At the r2SCAN level, H_i in amorphous SnO2 (charge -1, with H bonded to Sn at 1.70 Å, and 2.52 Å from the nearest O) (remark: a learned potential made the glass; this method's wavenumbers just missed their lab check) shows a highest harmonic wavenumber of H of 1957 cm^-1 and a Bader charge of the hydrogen atom of -0.24 e.

At the r2SCAN level, a substitutional H on an O site in amorphous indium scandium oxide (In/Sc = 5/1) (charge -1, with H bonded to In at 1.91 Å, In at 2.00 Å, and 2.56 Å from the nearest O) (remark: a learned potential made the glass; this method's wavenumbers just missed their lab check) shows a highest harmonic wavenumber of H of 1328 cm^-1 and a Bader charge of the hydrogen atom of -0.50 e.

According to r2SCAN, hydrogen interstitial (H_i) in amorphous In-Mg oxide with In:Mg = 5:1 (charge -1, with H bonded to In at 1.82 Å, In at 2.06 Å, and 2.50 Å from the nearest O) (remark: a learned potential made the glass; this method's wavenumbers just missed their lab check) has a highest harmonic wavenumber of H of 1605 cm^-1 and a Bader charge of the hydrogen atom of -0.47 e.

According to r2SCAN, hydrogen interstitial (H_i) in amorphous In-Ge oxide with In:Ge = 5:1 (charge -1, with H bonded to In at 1.87 Å, In at 2.07 Å, and 2.58 Å from the nearest O) (remark: a learned potential made the glass; this method's wavenumbers just missed their lab check) has a highest harmonic wavenumber of H of 1270 cm^-1 and a Bader charge of the hydrogen atom of -0.46 e.

At the r2SCAN level, substitutional hydrogen on an oxygen site, H_O, in amorphous indium tungsten zinc oxide (In:W:Zn = 3:1:2) (charge -1, with H bonded to Zn at 1.59 Å, Zn at 1.98 Å, and 2.56 Å from the nearest O) (remark: a learned potential made the glass; this method's wavenumbers just missed their lab check) shows a highest harmonic wavenumber of H of 1665 cm^-1 and a Bader charge of the hydrogen atom of -0.40 e.

According to r2SCAN, a substitutional H on an O site in amorphous indium tungsten oxide (In/W = 14/1) (charge +1, with H bonded to W at 1.70 Å, and 2.27 Å from the nearest O) (remark: a learned potential made the glass; this method's wavenumbers just missed their lab check) has a highest harmonic wavenumber of H of 1932 cm^-1 and a Bader charge of the hydrogen atom of -0.25 e.

At the r2SCAN level, interstitial H in amorphous In-Ga-Mg oxide (In:Ga:Mg = 1:1:1) (charge -1, with H bonded to In at 1.81 Å, Mg at 1.90 Å, and 2.38 Å from the nearest O) (remark: a learned potential made the glass; this method's wavenumbers just missed their lab check) shows a highest harmonic wavenumber of H of 1598 cm^-1 and a Bader charge of the hydrogen atom of -0.56 e.

According to r2SCAN, interstitial H in amorphous Ga-Sn-Zn oxide (Ga:Sn:Zn = 1:2:4) (charge -1, with H bonded to Zn at 1.71 Å, Zn at 1.90 Å, and 2.42 Å from the nearest O) (remark: a learned potential made the glass; this method's wavenumbers just missed their lab check) has a highest harmonic wavenumber of H of 1251 cm^-1 and a Bader charge of the hydrogen atom of -0.48 e.